Computed values

Task: estimate the hybrid DFT (HSE06) result for the (100) surface plane of CoRh₂Sb (I4/mmm) (7.9 Å film).
Answer: magnetic moment per atom 0.66 μB/atom

Task: estimate the DFT (PBEsol) result for CuFeSb₂Te₂ (Pmc2₁) (remark: not the ground state).
Answer: magnetic moment per atom 0.42 μB/atom

Q: What does HSEsol give for a sheet of NpSe3 (P21/m) (2 layers)?
A: The magnetic moment per atom is 0.75 μB/atom.

Task: estimate the rVV10 result for the (101̄0) surface plane of Al₆OsReU₄ (P3̄m1) (4.5 Å film) (remark: doubtful: the cells may differ in a second way, such as a distortion that only some of them made, so their differences needn't come from the stated change).
Answer: magnetic moment per atom 0.45 μB/atom

Q: What does DFT (PBEsol) give for the (110) surface of Cu3GeO4 (Pmn21) (8.3 Å film)?
A: The magnetic moment per atom is 0.06 μB/atom.

Q: What does hybrid DFT (HSE06) give for a film, in (110) orientation, of Co₅Ir₄ (about 11 Å thick ({100} on the underlying cubic axes), with Ru for the outermost Co)?
A: The magnetic moment per atom is 1.00 μB/atom.

Q: What does DFT (PBEsol) give for the (110) surface plane of Fe₈Mn (I4/mmm) (11.8 Å film)?
A: The magnetic moment per atom is 2.03 μB/atom.

Q: What does PBEsol+U give for the (100) surface plane of perovskite manganese(II) titanate (10.6 Å film) (remark: not the ground state)?
A: The magnetic moment per atom is 1.00 μB/atom.

Q: What does DFT (PBEsol) give for IrCo4Ni3 (P3m1)?
A: The magnetic moment per atom is 1.07 μB/atom.

Q: What does hybrid DFT (HSE06) give for the (110) surface plane of AlFe₂ (I4₁/amd) (3.8 Å film)?
A: The magnetic moment per atom is 1.94 μB/atom.

Q: What does HISS give for FeGeMn (Pnma)?
A: The magnetic moment per atom is 1.94 μB/atom.

Q: What does DFT (PBEsol) give for Fe5Al3 (Cmmm)?
A: The magnetic moment per atom is 0.42 μB/atom.

Task: estimate the DFT (PBEsol) result for B₄Fe₃W (Pc).
Answer: magnetic moment per atom 0.51 μB/atom

Q: What does DFT-LDA give for the (010) surface of Na2CuF4 (P21/c) (4.6 Å film)?
A: The magnetic moment per atom is 0.14 μB/atom.

Task: estimate the DFT (r2SCAN) result for the (110) surface plane of Fe₂RhTi (F4̄3m) (6.2 Å film) (remark: doubtful).
Answer: magnetic moment per atom 1.18 μB/atom

Q: What does DFT (r2SCAN) give for the (100) surface plane of As₂GdNi₄ (P4₂/mnm) (14.4 Å film)?
A: The magnetic moment per atom is 1.13 μB/atom.

Task: estimate the hybrid DFT (HSE06) result for DyGdO₈V₂ (I4̄m2).
Answer: magnetic moment per atom 1.00 μB/atom

Q: What does hybrid DFT (HSE06) give for Cl₆K₂NaU (Fm3̄m)?
A: The magnetic moment per atom is 0.30 μB/atom.

Q: What does DFT (r2SCAN) give for the (112̄0) surface plane of calcium ruthenium trioxide (CaRuO₃) (R3̄c) (11.0 Å film)?
A: The magnetic moment per atom is 0.40 μB/atom.

Q: What does DFT (r2SCAN) give for the (110) surface plane of Al₂MnPd (P4/mmm) (4.0 Å film)?
A: The magnetic moment per atom is 0.87 μB/atom.

Task: estimate the LDA (VWN) result for the (111) surface of TmPt3 (Pm-3m) (4.7 Å film).
Answer: magnetic moment per atom 0.42 μB/atom

Task: estimate the DFT (r2SCAN) result for ordered NpAs₀.₂₅P₀.₇₅ (Im3̄m).
Answer: magnetic moment per atom 1.98 μB/atom

Task: estimate the DFT-LDA result for the (11-20) surface of Ti2RhNiSb2 (R3m) (4.2 Å film).
Answer: magnetic moment per atom 0.16 μB/atom

Q: What does BEEF-vdW give for C₂N₂NiS₂ (C2/m)?
A: The magnetic moment per atom is 0.29 μB/atom.

Q: What does rVV10 give for the (010) surface plane of C₂NiPu (Amm2) (4.5 Å film)?
A: The magnetic moment per atom is 1.44 μB/atom.

Task: estimate the DD-RSH-CAM result for I₆Mg₂Mn (P3̄1m).
Answer: magnetic moment per atom 0.56 μB/atom

Q: What does HSE12s give for the (100) surface of FePdNi3 (P-1) (8.2 Å film)?
A: The magnetic moment per atom is 1.32 μB/atom.

Q: What does PBEsol+SOC give for Co3IrAl2Ga2 (Pmmm)?
A: The magnetic moment per atom is 0.02 μB/atom.

Task: estimate the DFT (r2SCAN) result for the (110) surface plane of FeRhTaZn (F4̄3m) (8.5 Å film).
Answer: magnetic moment per atom 0.32 μB/atom

Task: estimate the SOGGA11 result for Co₃RhY₂ (R3̄m) (remark: not the ground state).
Answer: magnetic moment per atom 0.56 μB/atom

Task: estimate the hybrid DFT (HSE06) result for the (100) surface plane of Co₃Fe₄ (I4/mmm) (4.2 Å film) (remark: doubtful: the cells may be in different spin or electronic states, so their differences needn't come from the stated change).
Answer: magnetic moment per atom 2.60 μB/atom

Task: estimate the DFT-LDA result for the (0001) surface plane of InNi₃ (P6₃/mmc) (10.4 Å film).
Answer: magnetic moment per atom 0.16 μB/atom